compound  system  functional  remark  ΔE_el for the reaction [eV]  ΔG_rxn (200 °C, each gas at 1 bar) [eV]  ΔG_rxn (300 °C, each gas at 1 bar) [eV]  ΔG_rxn (400 °C, each gas at 1 bar) [eV]
reaction Ru(acac)2(CO)2(g) + 2 SiH4(g) → Ru(s) + 2 SiH3OC(CH3)(CHC(CH3)(O))(g) + 1/2 C2H4(g) + CO2(g)  acac: acetylacetonate  r2SCAN+rVV10//rev-vdW-DF2  this method missed its lab check, putting depositions too far uphill  -0.90  -1.21  -1.31  -1.41
reaction Mo(C6H6)(CO)3(g) + 3/2 H2O2(g) → Mo(s) + C6H6(g) + 3 CO2(g) + 3/2 H2(g)  -  RPBE//rev-vdW-DF2  this method missed its lab check, putting depositions too far uphill  -5.45  -7.37  -7.70  -8.04
the reaction IrCl(CO)3(g) + 1/2 SiH(CH3)3(g) → Ir(s) + 1/2 SiCl(CH3)3(g) + 3 CO(g) + 1/2 HCl(g)  -  r2SCAN+rVV10//rev-vdW-DF2  this method missed its lab check, putting depositions too far uphill  1.49  -0.26  -0.59  -0.92
the reaction Rh(cod)Cp(g) + 13 (CH3)2NNH2(g) → Rh(s) + 13 CH3NCH2(g) + 13 HCN(g) + 43/2 H2(g)  cod: 1,5-cyclooctadiene  optB88-vdW//rev-vdW-DF2  this method missed its lab check, putting depositions too far uphill  22.06  -7.78  -12.68  -17.66
the reaction Ni(dmap)2(g) + Si2H6(g) → NiSi2(s) + 2 CH3N(CH3)CH2C(CH3)O(g) + 4 H2(g)  dmap: 1-dimethylamino-2-propoxide  r2SCAN+rVV10//rev-vdW-DF2  this method missed its lab check, putting depositions too far uphill  -0.16  -3.40  -3.98  -4.56
the reaction RhCp(CO)2(g) + 2 Al(CH3)3(g) → RhAl(s) + AlCp(g) + 2/3 CH2CHCCH(g) + 2 CO(g) + H2(g) + 10/3 CH4(g)  -  r2SCAN+rVV10//rev-vdW-DF2  this method missed its lab check, putting depositions too far uphill  0.86  -1.99  -2.52  -3.04